DFT results

| compound | symmetry | functional | workfunction [eV] |
|---|---|---|---|
| tetragonal LiAg3(101) surface | I4/mmm | DFT (r2SCAN) | 3.29 |